At the r²SCAN-D4//ωB97X-D3(BJ) level, the gas-phase dissociation Fe(dmbd)(CO)3 → Fe(dmbd)(CO)2 + CO (dmbd: 2,3-dimethylbutadiene) (remark: not checked against measurements; the double hybrid and the other functionals disagree; a ground state's spin is unsure) shows an energy required to break the bond at T = 0 K of 2.29 eV.

At the CCSD(T)//ωB97X-D3(BJ) level, the gas-phase dissociation BCl2(NEt2) → BCl2 + NEt2 (remark: not checked against measurements) shows an energy required to break the bond at T = 0 K of 5.41 eV.

According to PBE0-D3(BJ)//ωB97X-D3(BJ), the reaction MgH(NiPr$_2$)(g) → MgH(g) + NiPr$_2$(g) (remark: not checked against measurements) has an energy required to break the bond at T = 0 K of 2.90 eV.

At the CCSD(T)//ωB97X-D3(BJ) level, the reaction Pt(CO)$_3$(PH$_3$)(g) → Pt(CO)$_2$(PH$_3$)(g) + CO(g) (remark: not checked against measurements) shows an energy required to break the bond at T = 0 K of 0.65 eV.

At the r²SCAN-D4//ωB97X-D3(BJ) level, the reaction NbCl$_5$(C$_2$H$_4$)(g) → NbCl$_5$(g) + C$_2$H$_4$(g) (remark: not checked against measurements) shows an energy required to break the bond at T = 0 K of 0.22 eV.

At the CCSD(T)//ωB97X-D3(BJ) level, the gas-phase dissociation GaBr3(OMe2) → GaBr2(OMe2) + Br (remark: not checked against measurements) shows an energy required to break the bond at T = 0 K of 3.81 eV.

According to CCSD(T)//ωB97X-D3(BJ), the gas-phase dissociation ScEt2(OH) → ScEt2 + OH (remark: not checked against measurements) has an energy required to break the bond at T = 0 K of 5.87 eV.

At the CCSD(T)//ωB97X-D3(BJ) level, the gas-phase dissociation Htriaz → (CH3)2CHNNNH + iPr (parent molecule: 1,3-diisopropyltriazene) (remark: not checked against measurements) shows an energy required to break the bond at T = 0 K of 3.33 eV.

According to CCSD(T)//ωB97X-D3(BJ), the gas-phase dissociation GaMe(OSiMe3) → GaMe + OSiMe3 (remark: not checked against measurements) has an energy required to break the bond at T = 0 K of 3.18 eV.

At the CCSD(T)//ωB97X-D3(BJ) level, the gas-phase dissociation ZnEt2(NH3) → ZnEt2 + NH3 (remark: not checked against measurements) shows an energy required to break the bond at T = 0 K of 0.34 eV.

According to B2GP-PLYP-D3(BJ)//ωB97X-D3(BJ), the reaction Cr(CO)$_4$(N$_2$)(g) → Cr(CO)$_4$(g) + N$_2$(g) (remark: not checked against measurements) has an energy required to break the bond at T = 0 K of 1.05 eV.

According to CCSD(T)//ωB97X-D3(BJ), the gas-phase reaction Zr(CH(CH3)2)Cl$_3$ → ZrCl$_3$ + CH(CH3)2 (remark: not checked against measurements) has an energy required to break the bond at T = 0 K of 2.75 eV.

At the B2GP-PLYP-D3(BJ)//ωB97X-D3(BJ) level, the gas-phase dissociation Hf(GeH3)(NMe2)3 → Hf(GeH3)(NMe2)2 + NMe2 (remark: not checked against measurements) shows an energy required to break the bond at T = 0 K of 4.52 eV.

According to r²SCAN-D4//ωB97X-D3(BJ), the gas-phase dissociation Fe(CO)4(NMe3) → Fe(CO)4 + NMe3 (remark: not checked against measurements; the double hybrid and the other functionals disagree; a ground state's spin is unsure) has an energy required to break the bond at T = 0 K of 1.28 eV.

According to r²SCAN-D4//ωB97X-D3(BJ), the gas-phase dissociation PdCl2(tmeda) → PdCl(tmeda) + Cl (tmeda: tetramethylethylenediamine) (remark: not checked against measurements) has an energy required to break the bond at T = 0 K of 3.56 eV.

According to CCSD(T)//ωB97X-D3(BJ), the gas-phase dissociation Te(NH2)(NEt2) → Te(NH2) + NEt2 (remark: not checked against measurements) has an energy required to break the bond at T = 0 K of 1.90 eV.